First-principles data

According to r²SCAN + Landauer transport, the bcc Mo(110) / 3 atomic planes of Ta-terminated rock-salt TaN(111) / bcc W(110) junction (listed from the bottom up, matched at 6:5:6 surface cells, strained by up to 1.1%, each crystal's close-packed rows turned from the last one's by 19° then 19°) (remark: this method missed its lab check on sharp joins of pure metals; an idealized interface) has an AR of 2.10 fΩ m², a ⟨R⟩ for electrons impinging from the bottom Mo lead of 72.8 %, a mean electron reflectance for downward incidence from the upper W of 61.3 % and a Landauer–Büttiker conductance per unit area of 0.3195 ×10¹⁵ S/m².
At the LAK + Landauer transport level, the hcp Ru(0001) / fluorite PtAl2(110) junction (listed from the bottom up, matched at 15:4 surface cells, strained by up to 1.5%, close-packed rows parallel) (remark: the same calculation in r2SCAN missed its lab check on sharp joins of pure metals; an idealized interface; a lower structure may exist) shows an AR of 1.56 fΩ m², a ⟨R⟩ for electrons impinging from the bottom Ru lead of 75.2 %, a R̄ for electrons incident from the upper PtAl<sub>2</sub> of 54.6 % and a Landauer–Büttiker conductance per unit area of 0.4157 ×10¹⁵ S/m².
According to r²SCAN + Landauer transport, the asymmetric 48.9° grain boundary (1 -4 0)/(-10 -2 7) (Σ51) in bcc Ta (remark: this method missed its lab check; a lower structure may exist; may depend on the cell's size; a form of nearly equal energy has another resistance) has an AR of 1.13 fΩ m², a R̄ (incident from (1 -4 0) grain) of 66.8 %, a R̄ (incident from (-10 -2 7) grain) of 65.9 % and a Landauer–Büttiker conductance per unit area of 0.5852 ×10¹⁵ S/m².
According to LAK + Landauer transport, the CsCl-type RhAl(110) / NaCl-type TiN(111) (7 atomic planes, Ti-terminated) / CsCl-type RhAl(110) junction (listed from the bottom up, matched at 6:10:6 surface cells, strained by up to 1.7%, each crystal's close-packed rows turned from the last one's by 19° then 19°) (remark: the same calculation in r2SCAN missed its lab check on sharp joins of pure metals; an idealized interface) has an AR of 8.30 fΩ m², an average reflection probability R of 76.4 % and a Landauer–Büttiker conductance per unit area of 0.09216 ×10¹⁵ S/m².